Calculated properties

When TiFe4Ga intermetallic (F-43m, no. 216) is calculated with r2SCAN, the slope of ln(magnetic moment) vs. ln(volume) is 1.30 and the bulk modulus of elasticity is 144 GPa.
We ran r2SCAN on Ag3Ga4 intermetallic (P-1, no. 2) and found that its single-crystal elastic constant C24 is 29.2 GPa, its single-crystal elastic constant C25 is -0.5 GPa, its single-crystal elastic constant C26 is -1.1 GPa, its single-crystal elastic constant C34 is 13.3 GPa, its single-crystal elastic constant C35 is -2.0 GPa and its single-crystal elastic constant C36 is -0.3 GPa.
We ran r2SCAN+rVV10 shifted to the HSE06 gap on thallium scandium sulfide (Tl5ScS4) (C2/m, no. 12) and found that its calculated optical absorption onset relative to Eg is 1.28 eV, its energy at which direct absorption first reaches 10 per micrometre is 2.23 eV, its direct absorption coefficient at 589 nm is 2.7 per μm and its limiting efficiency of a 0.5-micrometre-thick solar cell based on the direct absorption spectrum is 5.8 %.
When quasi-skutterudite Ca3Co4Sn13 is calculated with r2SCAN, the B0 is 76 GPa.
We ran r2SCAN+rVV10 shifted to the HSE06 gap on C4H4O4Br2 (C2/c) and found that its n(589 nm) at 14° from the a axis is 1.67, its refractive index along the b axis at 589 nm is 1.73 and its refractive index at 589 nm at 13° to the c axis is 1.87.
We ran r2SCAN on Mg6In2Ga intermetallic (C2/m, no. 12) and found that its ΔEf is -0.06 eV per atom.
When C26H22N2O10S2 (P-1, no. 2) is calculated with r2SCAN+rVV10, the C 2p electron count per atom (filled states) is 2.8, the mean energy of the filled carbon 2p states measured from the valence band edge is -4.53 eV, the H 1s electron count per atom (filled states) is 0.6, the mean energy of the filled hydrogen 1s states measured from the valence band edge is -5.80 eV, the O 2p electron count per atom (filled states) is 4.8 and the mean energy of the filled oxygen 2p states measured from the valence band edge is -2.97 eV.
When Pd7Cu4Ag (C2/m) is calculated with r2SCAN, the absorptive part of the interband relative permittivity at 0.5 eV is 75, the absorptive part of the interband relative permittivity at 0.75 eV is 59, the absorptive part of the interband relative permittivity at 1 eV is 54, the absorptive part of the interband relative permittivity at 1.25 eV is 38, the absorptive part of the interband relative permittivity at 1.5 eV is 27 and the absorptive part of the interband relative permittivity at 2 eV is 17.
When Ta3Mn8Si (P3m1) is calculated with r2SCAN, the Ta 5d contribution to N(EF) in states per eV per Ta atom is 0.72, the Mn 3d contribution to N(EF) in states per eV per Mn atom is 0.66 and the Si 3p contribution to N(EF) in states per eV per Si atom is 0.15.
We ran r2SCAN+rVV10 on tin tantalum sulfide (Sn2TaS2) (P63/mmc, no. 194) and found that its EFG Vzz (Ta) is -11.7 ×10²¹ V/m², its asymmetry parameter of the electric field gradient at Ta is 0.00, its Ta NQCC (absolute value) is 898 MHz, its highest zero-field quadrupole resonance frequency of the Ta nuclei is 192 MHz, its EFG Vzz (S) is -1.71 ×10²¹ V/m² and its asymmetry parameter of the electric field gradient at S is 0.00.
When Ca8MgRh2 intermetallic (C2/m, no. 12) is calculated with r2SCAN, the absorptive part of the interband relative permittivity at 3 eV is 5.3 and the absorptive part of the interband relative permittivity at 5 eV is 2.9.
When bromine(I) chloride (Cmcm, no. 63) is calculated with HSE06, the calculated smallest direct band-gap energy Eg,dir is 3.08 eV and the calculated band gap in the presence of spin-orbit coupling is 2.95 eV.
We ran r2SCAN on the Mössbauer hyperfine parameters of 119Sn in barium gallium tin germanide (Ba3Ga2SnGe) (Imm2, no. 44) and found that its chemical isomer shift of tin relative to SnO2 or CaSnO3 is 1.91 mm/s, its ΔEQ(Sn) is 0.84 mm/s, its EFG Vzz (Sn) is -9.32 ×10²¹ V/m² and its asymmetry parameter of the electric field gradient at Sn is 0.77.
When F1 Na1 O4 P1 Y1 (C2/m, no. 12) is calculated with r2SCAN, the energy separation ΔE to the next valence band is 0.00 eV.
We ran r2SCAN on Rh2VO6 (P321) and found that its magnetic moment per atom is 0.11 μB per atom.
We ran r2SCAN+rVV10 on Cl1 Cs2 I5 Ta1 (I4mm, no. 107) and found that its n-type DOS effective mass is 2.2 mₑ, its electron effective density of states (Nc) at room temperature is 7.9e+19 cm⁻³, its CB1–CB2 separation within the CBM spin channel is 0.06 eV, its effective hole mass is 7.9 mₑ, its hole density-of-states effective mass is 5.5 mₑ and its valence band effective density of states Nv at room temperature is 3.3e+20 cm⁻³.
We ran r2SCAN+rVV10 on Ag3IrBr7 (Cm) and found that its net magnetization is 0.036 T and its spin polarization of the density of states at the Fermi level is -10 %.
When Ta6VPt intermetallic (Pm-3, no. 200) is calculated with r2SCAN, the EFG Vzz (Ta) is 20.8 ×10²¹ V/m², the asymmetry parameter of the electric field gradient at Ta is 0.38, the Ta NQCC (absolute value) is 1590 MHz and the highest zero-field quadrupole resonance frequency of the Ta nuclei is 336 MHz.
We ran r2SCAN on nickel aluminum boride (Ni3AlB) (P63/mmc, no. 194) and found that its ε′(633 nm) is -2.6 and its ε″(633 nm) is 8.4.
We ran r2SCAN on SrAl2S4 (Fddd) and found that its me*[100] is 0.49 mₑ, its effective electron mass in the b direction is 0.79 mₑ and its electron effective mass along the c axis is 1.7 mₑ.
We ran r2SCAN+U on lithium copper chloride (Li6CuCl8) (I4/mmm, no. 139) and found that its average Bader volume per Li atom is 3.6 Å³, its average Bader volume per Cu atom is 10.5 Å³ and its average Bader volume per Cl atom is 29.3 Å³.
When YTa2Fe3 intermetallic (P4/mmm, no. 123) is calculated with r2SCAN, the mean Bader effective charge QB of Y is 1.32 e, the mean Bader effective charge QB of Ta is 0.84 e and the mean Bader effective charge QB of Fe is -1.00 e.
When magnesium scandium hafnium oxide (MgSc2HfO6) (R3, no. 146) is calculated with r2SCAN, the nearest-neighbour Hf–O distance is 2.03 Å, the nearest-neighbour Sc–O distance is 2.05 Å and the nearest-neighbour Mg–O distance is 2.08 Å.
We ran r2SCAN on Y2Rh3Ga intermetallic (R-3m, no. 166) and found that its plasma frequency is 3.92 eV, its root-mean-square Fermi velocity is 4.84 ×10⁵ m/s, its bulk resistivity × electron mean free path is 16.3 ×10⁻¹⁶ Ω m², its minimum plasma frequency is 3.34 eV, its Drude plasma energy (maximum over directions) is 4.89 eV and its product of resistivity and electron mean free path along the most favourable axis is 11.7 ×10⁻¹⁶ Ω m².
We ran r2SCAN on InRhTeO6 (P-31c) and found that its electron effective mass m* is 0.38 mₑ.
When francium americium fluoride (Fr2AmF8) (I4/mmm, no. 139) is calculated with r2SCAN, the electron effective mass m* is 18.00 mₑ.
We ran r2SCAN on cerium palladium phosphide (Ce6Pd6P17) (I-43m, no. 217) and found that its magnetic moment per atom is 0.22 μB per atom.
We ran r2SCAN+rVV10 shifted to the HSE06 gap on Br2 Cl4 K2 Np1 (C2/m, no. 12) and found that its refractive index in the long-wavelength limit is 1.73, its electronic part of the relative permittivity (εel) is 3.00, its index of refraction at 589 nm is 1.77, its zero-frequency electronic birefringence Δn(0) is 0.042, its birefringence at 589 nm is 0.050 and its Abbe's number is 31.
When Au1 Ge1 Se3 (C2/m, no. 12) is calculated with r2SCAN+rVV10, the EFG Vzz (Ge) is -1.79 ×10²¹ V/m², the asymmetry parameter of the electric field gradient at Ge is 0.00, the Ge NQCC (absolute value) is 8.49 MHz and the highest zero-field quadrupole resonance frequency of the Ge nuclei is 1.42 MHz.
We ran r2SCAN+rVV10 on LiSc2PaSe6 (R3) and found that its convex hull distance ΔE_hull is 67 meV atom⁻¹, its cohesive energy per atom is 5.00 eV per atom, its D_calc is 5.30 g/cm3 and its formation energy with SOC is -1.693 eV per atom.
When potassium beryllium americium fluoride (KBeAmF6) (P21/m, no. 11) is calculated with r2SCAN, the ΔEf is -3.66 eV per atom.
We ran r2SCAN+rVV10 on Sn4Bi3 intermetallic (R-3m, no. 166) and found that its mean Bader effective charge QB of Sn is 0.17 e and its mean Bader effective charge QB of Bi is -0.23 e.